We ran r2SCAN on an In atom (neighbours O at 2.06, 2.14, 2.15, 2.16 and 2.36 Å; nearest metal Zn at 2.99 Å; 5.03 Å from the defect) at an O vacancy (charge +1; the missing O was bonded to 4 Zn; nearest metals Zn at 1.9 Å, Zn at 2.1 Å, Zn at 2.3 Å, Zn at 3.1 Å and In at 3.5 Å) in amorphous In-Ga-Zn oxide (In:Ga:Zn = 1:1:4) (remark: a learned potential made the glass; this form is never the stable one in HSE06) and found that its spin-up minus spin-down s-electron count in the atomic PAW sphere is 0.002 electrons, its p spin population ρp inside the atom's PAW sphere is 0.001 electrons and its spin-up minus spin-down d occupation in the atom's PAW sphere is 0.000 electrons.
When the I2-type BSF on (0001) in Ti (space group P63/mmc, #194) (3% tensile strain normal to the plane, including the work done against the constant normal stress) is calculated with RPBE on r2SCAN geometries (remark: not checked against measurements), the planar fault energy is 255 mJ/m².
We ran harmonic transition-state theory on RPBE//rev-vdW-DF2 on the elementary step SiI2CH2CHCH2* → SiICH2CHCH2* + I* on the Si-terminated (011) surface of IrSi (axes b < a < c) (remark: the saddle has no imaginary mode on a rigid slab) and found that its log10(kf/s⁻¹) at 200 °C is 10.9, its log10(kf/s⁻¹) at 300 °C is 11.1, its log10(kf/s⁻¹) at 400 °C is 11.3 and its log10 of the backward rate constant in site⁻¹ s⁻¹ at 300 °C and unit coverages is 6.2.
We ran r2SCAN+rVV10 on polar orthorhombic (Pca21) HfO2 with Cd on 6.25% of the cation sites and compensating vacancies on 3.12% of the O sites (stress-free, one quasi-random Hf30Cd2O62 cell) (remark: not checked against measurements) and found that its K_VRH is 215 GPa and its polycrystalline shear modulus in the Hill approximation is 105 GPa.
We ran HSE06-D3(BJ)//r2SCAN+rVV10 on the reaction F* + BuSH → SBu* + HF (BuSH = butanethiol) on amorphous HfO2 slab terminated by 6.7 F per nm² (in-plane cell area 1.19 nm²) (remark: r2SCAN+rVV10 missed its lab check on barriers; one patch of a glass that a learned potential made; the slab has a lower form) and found that its ΔE‡ relative to the separated reactants is -0.13 eV.
We ran HSE06 on the zinc interstitial in cubic Sc2O3 and found that its nearest-neighbor Zn-O distance (charge state +2) is 2.08 Å, its nearest-neighbor Zn-O distance (charge state 0) is 2.03 Å and its nearest-neighbor Zn-O distance (charge state -2) is 1.93 Å.
We ran PBEsol on chlorine at a Σ = 27 (115)[1-10] symmetrical tilt boundary in an fcc copper bicrystal (solute coverage of one atom per 1.00 nm²) (remark: only its sign in r2SCAN was checked against measurements) and found that its Rice-Wang strengthening energy per solute atom (positive = strengthening, negative = embrittling), solute left at its as-cleaved site is -2.60 eV.
When the reaction Ti(CH3CH(CH3)O)2(NH)* → Ti(CH3CH(CH3)O)(NH)* + CH3CH(CH3)O* on N/Ti-terminated TiN(100) is calculated with RPBE//rev-vdW-DF2 (remark: this method puts whole depositions too far uphill), the energy change of the surface reaction, each species adsorbed on its own is 0.93 eV.
When a free-standing (101) film of 6 cation layers cut from polar orthorhombic (Pca21) Hf0.5Zr0.5O2 (polar axis c, Hf and Zr in alternate planes, 1×2 cell, with 1 × (O²⁻ added on the positive face and O²⁻ taken off on the negative face) per 74 Å² cell) is calculated with r2SCAN+rVV10 (remark: not checked against measurements), the avg. bond length (cation layer no. 1 from the +P surface) is 2.046 Å, the avg. bond length (cation layer no. 2 from the +P surface) is 2.125 Å, the avg. bond length (cation layer no. 3 from the +P surface) is 2.141 Å, the avg. bond length (cation layer no. 4 from the +P surface) is 2.139 Å, the avg. bond length (cation layer no. 5 from the +P surface) is 2.123 Å and the avg. bond length (cation layer no. 6 from the +P surface) is 2.066 Å.
When the gas-phase DEA reaction SiFBrI2 + e⁻ → SiFBrI⁻ + I is calculated with PBE0-D3(BJ)//ωB97X-D3(BJ) (remark: not checked against measurements), the 0 K thermochemical limit for the reaction is 0.08 eV.
When an O atom (bonded to 2 In and 2 Zn; 3.92 Å from the defect) at interstitial H (charge -1; as a hydroxyl; nearest metals Zn at 2.5 Å, In at 2.9 Å, Ga at 3.3 Å, Ga at 3.4 Å and Zn at 3.6 Å) in InGaZnO4 in a low-density amorphous state at 4.75 g/cm³ is calculated with HSE06 on r2SCAN geometries (remark: such values missed their lab check; a learned potential made the glass; it may ionize in a larger cell; metals trap two of the electrons, and in HSE06 such forms are almost never as stable as charge +1), the nuclear quadrupole coupling constant C_Q of ¹⁷O is -2.76 MHz.
We ran optB86b-vdW on r2SCAN geometries on ruthenium diffusion by exchange with a vacancy in Ta4N3 (space group I4/mmm, #139) (ordered-alloy cell, substitutional defect at Ta as a complex with a Ta monovacancy) (remark: not checked against measurements) and found that its solute–vacancy binding energy (positive = attractive) is 0.08 eV.
We ran HSE06 on r2SCAN+rVV10 geometries on Pca2_1 HfO2:V with 12.5% V and 3.12% charge-compensating vacancies, both on the cation sublattice (stress-free, one Hf27V4O64 SQS, homogeneous ferroelectric reversal along the tetragonal-mediated path) (remark: not checked against measurements; the tetragonal structure is distorted) and found that its ferroelectric switching energy barrier is 85.9 meV per formula unit.
We ran r2SCAN on F trapped at a vacancy of Ta in TaSi2 (space group P6222) (F next to 2 Si) and found that its shortest fluorine-silicon distance is 1.76 Å and its d(F–V_Ta) with the vacancy at the nearest ideal Ta site is 1.20 Å.
We ran r2SCAN on interstitial O in amorphous In2O3 (at a site where it rests at charge 0 as a peroxide ion, with O bonded to In at 2.22 Å, In at 2.28 Å, In at 2.34 Å, and O bonded to In at 2.15 Å, In at 2.51 Å, Fermi level at the conduction band minimum, against ½O2) (remark: a learned potential made the glass; not checked against measurements, and a related check on crystals missed; one site in one model) and found that its E_f (q = 0) is 0.24 eV and its E_f (q = -2) is -0.25 eV.
When host O atom near the interface of a-HfO2 on a-InGa3Zn2O8 (4.1 Å into the amorphous InGa3Zn2O8 from interface 1, total charge +1, reaction: O-H → H on another O, sought towards the channel's middle) is calculated with HSE06 (remark: one path at one site in one model; not checked against measurements), the forward barrier height is 0.29 eV, the energy of the transition state relative to the final state is 0.11 eV and the reaction energy (negative = exothermic) is 0.18 eV.